First-principles data

orthorhombic InGa2AlAs4 (space group Amm2), uniaxially strained by -1% along [100]
functional: LDA
ΔE vs. the undeformed cell: 0.832 meV/atom
tension-positive uniaxial stress: -1.059 GPa

cubic TiRhP (space group F-43m)
functional: PBEsol
elastic stiffness coefficient c44: 87.01 GPa
Poisson's ratio (Hill): 0.347
polycrystalline longitudinal sound velocity: 6.476 km/s
speed of sound (shear waves, polycrystal): 3.131 km/s
elastic Debye temperature θD: 421.5 K

tetragonal CsMgSb (space group P4/nmm)
functional: r2SCAN
volume: 36.7 Å^3/atom

W2Ni4Al3Ge3 (space group I4/mmm)
functional: r2SCAN
ΔHf: -0.08 eV atom⁻¹

trigonal GaAl2AsBi2 (space group P3m1), lattice fixed to that of GaAl2AsSb2
functional: HSE06
computed bandgap energy: 0.00 eV

cubic HfZrMoIr (space group F-43m)
functional: LDA
mean density of states in a window of roughly ±0.2 eV centred on EF: 0.795 states/eV per atom
average vF: 4.003 10⁵ m/s

trigonal Cd3ZnTe4 (space group P3m1)
functional: r2SCAN
ΔHf: -0.55 eV atom⁻¹

monoclinic Mg2ScPd2 (space group C2/m)
functional: r2SCAN+SOC
ΔHf: -0.63 eV atom⁻¹

rhombohedral Ca2CoPt3 (space group R-3m)
functional: PBEsol
remark: not the ground state
ΔHf: -0.70 eV atom⁻¹

rhombohedral In3GaP3As (space group R3m)
functional: r2SCAN
remark: without LO-TO splitting
highest Γ-point phonon frequency: 358 1/cm

MnRh (space group Pm-3m), +2.4% biaxial strain in the (110) plane
functional: r2SCAN
net magnetization: 2.10 Bohr magnetons per atom

cubic Co2FeAl (space group Fm-3m), uniaxially strained by -0.75% along [111]
functional: r2SCAN
remark: without LO-TO splitting
highest Γ-point phonon frequency: 372 1/cm

Sr2YAgF8 (space group I4/mmm)
functional: MS0
remark: doubtful
direction-averaged hole mass mh (harmonic mean): 7.559 m_e

tetragonal SnSiO4 (space group I-4), +1.5% equibiaxial strain in (001)
functional: PBEsol
computed bandgap energy: 3.26 eV

trigonal Ga3Al3P2Bi4 (space group P3m1)
functional: PET-MAD-S 1.6 (machine-learned potential)
volume: 28.0 Å^3/atom

cubic Ti3TaN (space group Pm-3m)
functional: r2SCAN
volume: 14.5 Å^3/atom

InNbF6 (space group Fm-3m)
functional: PBEsol
elastic stiffness coefficient c44: 0.51 GPa
Poisson's ratio (Hill): 0.401

monoclinic C6Br4O6Ru2 (space group C2/m), at p = 2 GPa
functional: rVV10
remark: without LO-TO splitting
highest Γ-point phonon frequency: 2093 1/cm

LaNiO3 (space group Imma)
functional: r2SCAN
ΔHf: -2.45 eV atom⁻¹

B2CS (space group I-42d)
functional: r2SCAN
direction-averaged hole mass mh (harmonic mean): 0.326 m_e

orthorhombic In5P4Sb (space group Imm2)
functional: r2SCAN
direction-averaged hole mass mh (harmonic mean): 0.307 m_e

trigonal Zr2Sn2PtS10 (space group P-3m1), at p = 0.5 GPa
functional: rVV10
remark: without LO-TO splitting
highest Γ-point phonon frequency: 342 1/cm

rhombohedral SnGe3O6 (space group R3), at p = 1.5 GPa
functional: rVV10
remark: without LO-TO splitting
highest Γ-point phonon frequency: 608 1/cm

rhombohedral RbCs4AuP2 (space group R-3m)
functional: PBEsol
direction-averaged hole mass mh (harmonic mean): 0.695 m_e
G_VRH: 6.95 GPa
Hill Young's modulus EH: 18.47 GPa
elastic stiffness coefficient c11: 31.19 GPa
elastic stiffness coefficient c12: 16.51 GPa